Simulation summary

DFT-r2SCAN run on TlBa₂Sr₂V₃O₁₂ [P2₁/m] finished: ρ = 4.74 g/cm3, ΔE vs. competing phases = 34 meV/atom, cohesive energy per atom = 5.80 eV atom⁻¹
DFT-r2SCAN run on Cu₂Pt₄SiB₂S₁₀ [P222₁] finished: ρ = 6.58 g/cm3, ΔE vs. competing phases = 32 meV/atom, cohesive energy per atom = 4.57 eV atom⁻¹
DFT-r2SCAN run on NaMo6S8 [R-3] finished: ρ = 5.10 g/cm3, ΔE vs. competing phases = 5 meV/atom, cohesive energy per atom = 4.79 eV atom⁻¹, electronic density of states at the Fermi level N(EF) = 0.55 per eV per atom
r2SCAN+U run on Ti₂Nb₄V₄O₁₁ [C2/m] finished: ρ = 6.07 g/cm3, ΔE vs. competing phases = 90 meV/atom
DFT-r2SCAN run on CdGaAsS [Pmn2₁] finished: ρ = 5.02 g/cm3, ΔE vs. competing phases = 12 meV/atom, cohesive energy per atom = 3.05 eV atom⁻¹
DFT-r2SCAN run on TiWRe₂ [R3̄m] finished: ρ = 16.55 g/cm3, ΔE vs. competing phases = 35 meV/atom, cohesive energy per atom = 7.22 eV atom⁻¹, electronic density of states at the Fermi level N(EF) = 0.29 per eV per atom
DFT-r2SCAN run on Sc₂AsS [I4₁/amd] finished: ρ = 4.27 g/cm3, ΔE vs. competing phases = 0 meV/atom, cohesive energy per atom = 5.35 eV atom⁻¹, electronic density of states at the Fermi level N(EF) = 0.38 per eV per atom
r2SCAN+rVV10 run on Ba₈CdSnSb₆O₂₄ [I4̄m2] finished: ρ = 6.90 g/cm3, ΔE vs. competing phases = 3 meV/atom, cohesive energy per atom = 5.02 eV atom⁻¹
DFT-r2SCAN run on TlGeTaO5 [C2/c] finished: ρ = 7.83 g/cm3, ΔE vs. competing phases = 77 meV/atom, cohesive energy per atom = 5.68 eV atom⁻¹
DFT-PBEsol run on HfTaGe₂As₂ [P4mm] finished: ρ = 10.49 g/cm3, ΔE vs. competing phases = -14 meV/atom, electronic density of states at the Fermi level N(EF) = 0.22 per eV per atom
r2SCAN+rVV10 run on Mg3Sb2 [P-3m1] finished: ρ = 4.05 g/cm3, ΔE vs. competing phases = 7 meV/atom, cohesive energy per atom = 2.69 eV atom⁻¹ [measured: density = 4 g/cm³ (hexagonal)]
rev-vdW-DF2 run on Ge₃As₂Te₆ [R3m] finished: ρ = 6.15 g/cm3, ΔE vs. competing phases = 4 meV/atom [measured: Ge3As2Te6 (trigonal, R-3m): density = 6.29 g/cm³ (X-ray density)]